Calculated properties

GdSbO4 in I41/a; DFT-r2SCAN; average sound velocity v_m 2.46 km s⁻¹; maximum speed of sound in any direction 6.20 km s⁻¹; speed of the slowest acoustic mode in its slowest direction 1.00 km s⁻¹; characteristic acoustic impedance of the polycrystalline material 37.1 MRayl; minimum lattice thermal conductivity at 300 K (Cahill model) 0.86 W/(m K)